DFT results

compound & method & remark & electron barrier [eV] & hole barrier [eV] \\
\hline
P63/mcm Y5Si3(10-10) on Pm-3m BaSnO3(100) & r2SCAN+rVV10 with HSE06 band edges & this method failed a lab check: a barrier's change between two metals on one substrate & -0.882 & 3.47 \\
TiRu (110) (Pm$\bar{3}$m)/BaZrO$_3$ (100) (Pm$\bar{3}$m) interface, lattice match 3 & r2SCAN+rVV10 with HSE06 band edges & this method failed a lab check: a barrier's change between two metals on one substrate & 1.21 & 3.47 \\
In$_2$AsP (110)/Ti$_5$Si$_3$ interface & r2SCAN with HSE06 band edges & this method failed a lab check: a barrier's change between two contacts on one III–V crystal; this method failed a lab check: a barrier's change between two nitrides or other such compounds on Si or Ge & -0.230 & 0.981 \\
PdCoO$_2$ (0001) (R$\bar{3}$m)/Bi$_2$MgO$_6$ (101) (P4$_2$/mnm) interface & r2SCAN+rVV10 with HSE06 band edges & this method failed a lab check: a barrier's change between two metals on one substrate & -0.542 & 1.61 \\
HfGe$_2$ (010) (Cmcm)/HgF$_2$ (110) (Fm$\bar{3}$m) interface & r2SCAN+rVV10 with HSE06 band edges & this method failed a lab check: a barrier's change between two metals on one substrate & -0.293 & 2.78 \\
Fe (100) (Im$\bar{3}$m)/NaF (100) (Fm$\bar{3}$m) interface & r2SCAN+rVV10 with HSE06 band edges & this method failed a lab check: a barrier's change between two metals on one substrate & 2.69 & 6.14 \\
HfH$_2$ (112) (I4/mmm)/BeS (100) (F$\bar{4}$3m) interface, lattice match 2 & r2SCAN+rVV10 with HSE06 band edges & this method failed a lab check: a barrier's change between two metals on one substrate & 1.06 & 3.02 \\
Ru (10$\bar{1}$1) (P6$_3$/mmc)/ZrO$_2$ (001) (P4$_2$/nmc) interface, lattice match 2 & r2SCAN+rVV10 with HSE06 band edges & this method failed a lab check: a barrier's change between two metals on one substrate & 1.45 & 4.24 \\